## unsupported (101) nanosheet comprising 3 cationic layers of t-HfO2 (P42/nmc), 4 adsorbed H2O per face per 45 Å² surface unit cell, indices based on a 3.6 × 3.6 × 5.2 Å unit cell
r²SCAN+rVV10 results
remark: not checked against measurements; it may have no barrier to the lower form; only metastable
separation of cation layers 1 and 2 (layer 1 outermost, mean of the two faces): 2.982 Å

## a free-standing (101) film of 12 cation layers cut from polar orthorhombic (Pca21) Hf0.5Zr0.5O2, polar axis c, Hf and Zr in alternate planes, with 1 × (OH⁻ added on the positive face and H⁺ added on the negative face) per 37 Å² cell
r²SCAN+rVV10 results
remark: not checked against measurements
distance between cation planes 1 and 2, counting from the positively polarised side: 1.649 Å
distance between cation planes 2 and 3, counting from the positively polarised side: 1.838 Å
distance between cation planes 3 and 4, counting from the positively polarised side: 1.830 Å
distance between cation planes 4 and 5, counting from the positively polarised side: 1.809 Å
distance between cation planes 5 and 6, counting from the positively polarised side: 1.811 Å
distance between cation planes 6 and 7, counting from the positively polarised side: 1.820 Å